Formula	Space group	Case	Theory	Result
hcp Sc(0001) surface	P6_3/mmc, hexagonal	film thickness 10.3 Å	DFT (LDA)	density of states within about 0.2 eV of the Fermi energy 2.743 states/eV per atom
LaI3 (lanthanum iodide)	R-3, rhombohedral	two-dimensional structure, 1 layer thick	HSE06@PBE	computed Eg (direct) 5.163 eV
SnSi2Ge3	Cmc2_1, orthorhombic	-	DFT-PBE	mean Sn–neighbor distance (4 nearest neighbors) 2.672 Å
CsCl-type YIr(110) surface	-	film thickness 9.6 Å	DFT-r2SCAN	nearest-neighbor distance averaged over all atoms 2.880 Å; film thickness t from the outermost nuclear positions 7.376 Å; minimum atomic pair distance r_min 2.823 Å